Computed values

a-In-Zn-O (cation ratio In:Zn = 1:2), Zn atom (bonded to 4 O; 3.59 Å from the defect) at an O vacancy holding two H (charge +2; as one H on metal and a hydroxyl; the missing O was bonded to 2 In and 1 Zn; nearest metals Zn at 1.9 Å, In at 2.0 Å, In at 2.0 Å, In at 3.2 Å and Zn at 3.9 Å) by r²SCAN (remark: such values missed their lab check; a learned potential made the glass) -> quadrupole coupling C_Q of ⁶⁷Zn 36.3 MHz, field-gradient asymmetry η 0.48
a-In-Zn-O (cation ratio In:Zn = 1:3), Zn atom (bonded to 4 O; 2.40 Å from the defect) at interstitial H (charge +1; as a hydroxyl; nearest metals Zn at 2.4 Å, Zn at 2.4 Å, Zn at 2.5 Å, Zn at 2.5 Å and In at 3.0 Å) by HSE06 on r²SCAN geometries (remark: such values missed their lab check; a learned potential made the glass; includes a lasting rearrangement of the glass; the sign means little, as η is near 1) -> quadrupole coupling C_Q of ⁶⁷Zn -22.5 MHz
amorphous Ga-Zn oxide (Ga:Zn = 1:5), Zn atom (bonded to 4 O; 3.65 Å from the defect) at an O vacancy (charge +2; the missing O was bonded to 1 Ga and 3 Zn; nearest metals Zn at 2.2 Å, Zn at 2.4 Å, Zn at 2.8 Å, Ga at 2.9 Å and Ga at 3.1 Å) by HSE06 on r²SCAN geometries (remark: such values missed their lab check; a learned potential made the glass; includes a lasting rearrangement of the glass) -> quadrupole coupling C_Q of ⁶⁷Zn 10.4 MHz
a-Ga-Zn-O (cation ratio Ga:Zn = 2:1), Zn atom (bonded to 5 O; to 6 O without the defect; 3.60 Å from the defect) at an O vacancy holding one H (charge +1; as H on metal; the missing O was bonded to 3 Ga; nearest metals Ga at 1.7 Å, Ga at 2.1 Å, Ga at 3.0 Å, Ga at 3.0 Å and Zn at 3.1 Å) by HSE06 on r²SCAN geometries (remark: such values missed their lab check; a learned potential made the glass) -> quadrupole coupling C_Q of ⁶⁷Zn 18.6 MHz